First-principles data

When LiOsF6 (space group R-3) is calculated with PBEsol+SOC, the net magnetization is 0.35 Bohr magnetons per atom.
We ran DFT (r2SCAN) on VSn2 (space group P6422) and found that its net magnetization is 0.33 Bohr magnetons per atom.